First-principles data

Within r2SCAN, Li$_3$Sr$_3$Ni$_4$N$_4$ [Immm, No. 71] is found to have a d$_{NN}$(Ni–N) of 1.75 Å, a d$_{NN}$(Li–N) of 2.00 Å and a d$_{NN}$(Sr–N) of 2.63 Å.

A N-for-S substitution in Ag$_2$Al$_2$SeS$_3$ [C2, No. 5] (Wyck. 2b, frac. coords. 0 0.72 0.5) was studied in r2SCAN with HSE06 band edges, where its (0/1-) CTL above the VBM equals 0.84 eV and its (0/1-) CTL below the CBM equals 2.07 eV.

Within HSE06, a (10$\bar{1}$1)-oriented surface of Sr$_3$CaRhO$_6$ [R$\bar{3}$c, No. 167] (terminated by O over SrCa, from the bulk band edges) is found to have an ionisation energy of 3.64 eV.

Within r2SCAN, a (102)-oriented surface of kesterite Cu$_2$BeSnSe$_4$ (terminated by a half-occupied layer of Se over 2 Se and, on the other side, terminated by a half-occupied layer of Se over Cu$_2$BeSnSe) is found to have a surface energy averaged over both terminations of 0.55 J m⁻² and an average tensile surface stress (τ$_{11}$ + τ$_{22}$)/2 of 0.6 N/m.